{"formula": "CaY2Pt2Au", "sg": "I4mm", "xc": "GGA-PBEsol", "remark": "without LO-TO splitting", "highest Γ-point phonon frequency [cm-1]": 209}
{"formula": "CsK2RbAu2P2", "sg": "Pm", "case": "biaxially strained by -2% in the (001) plane", "xc": "GGA-PBEsol", "remark": "without LO-TO splitting", "highest Γ-point phonon frequency [cm-1]": 316}
{"formula": "Rb2LiYF6", "sg": "Fm-3m", "xc": "r²SCAN", "remark": "without LO-TO splitting", "highest Γ-point phonon frequency [cm-1]": 487}
{"formula": "ErCoCu", "sg": "Imma", "xc": "PET-OMat-S (machine-learned potential)", "remark": "without LO-TO splitting", "highest Γ-point phonon frequency [cm-1]": 273}
{"formula": "Pb2HgSn2S5", "sg": "R-3m", "xc": "GGA-PBEsol", "remark": "without LO-TO splitting", "highest Γ-point phonon frequency [cm-1]": 235}
{"formula": "HfNiAs", "sg": "P63/mmc", "xc": "HSE06", "remark": "without LO-TO splitting", "highest Γ-point phonon frequency [cm-1]": 340}
{"formula": "AgCuV2O4", "sg": "P-6m2", "xc": "PET-OMat-S (machine-learned potential)", "remark": "doubtful: it relaxed to a cell whose proportions differ from the given one's by over 8%; without LO-TO splitting", "highest Γ-point phonon frequency [cm-1]": 668}
{"formula": "Rb4GaBr5", "sg": "I4", "case": "same cell size and shape as K4GaBr5", "xc": "HSE06", "remark": "without LO-TO splitting", "highest Γ-point phonon frequency [cm-1]": 120}